Computed values

We ran GGA-PBEsol on triclinic intermetallic CoPtAl2 (space group P1, #1) and found that its D(E) averaged from about 0.4 eV below to about 0.4 eV above EF is 0.655 states/eV per atom, its spin polarization ratio near the Fermi energy is -16.18 %, its largest atomic spin magnetic moment is 0.453 Bohr magnetons and its E − E(P21 ordering) is -2.527 meV per atom.
When Mn3WO8 (space group P2) is calculated with r²SCAN (remark: not the ground state; doubtful: the average over energy may be far from the value at the Fermi level itself, and can even change the other way), the D(E) averaged from about 0.4 eV below to about 0.4 eV above EF is 0.223 states/eV per atom.
When orthorhombic Y4SnPTe2 (space group Imma, #74) is calculated with BEEF-vdW, the D(E) averaged from about 0.4 eV below to about 0.4 eV above EF is 0.294 states/eV per atom.
When orthorhombic Zr2Si (zirconium silicide) (space group Pnma, #62) is calculated with rMS-RPBEl, the D(E) averaged from about 0.4 eV below to about 0.4 eV above EF is 0.951 states/eV per atom.
We ran PBEsol+D3(BJ) on monoclinic Cd3Zn3SeTe5 (space group P2/m, #10) (at 6 GPa) and found that its D(E) averaged from about 0.4 eV below to about 0.4 eV above EF is 0.364 states/eV per atom.
We ran optB88-vdW on orthorhombic intermetallic Ti5Ru6Al (space group Immm, #71) and found that its D(E) averaged from about 0.4 eV below to about 0.4 eV above EF is 0.337 states/eV per atom.
When orthorhombic intermetallic FeAu2In (space group Pmmm, #47) is calculated with HSE03, the D(E) averaged from about 0.4 eV below to about 0.4 eV above EF is 0.290 states/eV per atom and the largest atomic spin magnetic moment is 3.268 Bohr magnetons.
When Hf6PtSn (space group R-3) is calculated with r²SCAN, the D(E) averaged from about 0.4 eV below to about 0.4 eV above EF is 0.890 states/eV per atom and the E − E(P-3 ordering) is 32.39 meV per atom.
We ran LDA on hexagonal intermetallic SrIr2In9 (space group P6/mmm, #191) (-2.4% biaxial strain in the (11-20) plane) and found that its D(E) averaged from about 0.4 eV below to about 0.4 eV above EF is 0.325 states/eV per atom.
When tetragonal intermetallic MnCuCo4Sn2 (space group P4/mmm, #123) (+0.75% biaxial strain in the (001) plane) is calculated with r²SCAN (remark: doubtful: it relaxed to a cell whose proportions differ from the given one's by over 8%), the D(E) averaged from about 0.4 eV below to about 0.4 eV above EF is 0.626 states/eV per atom, the spin polarization ratio near the Fermi energy is -29.82 %, the largest atomic spin magnetic moment is 3.548 Bohr magnetons, the strain-induced change in total energy is 0.688 meV per atom and the ⟨σ∥⟩ (tension positive) is 1.178 GPa.
When orthorhombic intermetallic Ir2Pb (space group Pnma, #62) (on the lattice of Ir2Sn) is calculated with GGA-PBEsol, the D(E) averaged from about 0.4 eV below to about 0.4 eV above EF is 0.583 states/eV per atom, the Hill shear modulus is 79.45 GPa, the E_Hill is 218.2 GPa, the Poisson's ratio (Hill) is 0.373, the polycrystalline longitudinal sound velocity is 4.364 km s⁻¹ and the shear sound speed (polycrystalline) is 1.961 km s⁻¹.
When orthorhombic intermetallic Ca2In (space group Pnma, #62) (-1% biaxial strain in the (001) plane) is calculated with optB88-vdW, the D(E) averaged from about 0.4 eV below to about 0.4 eV above EF is 0.804 states/eV per atom, the strain-induced change in total energy is 1.210 meV per atom and the ⟨σ∥⟩ (tension positive) is -0.639 GPa.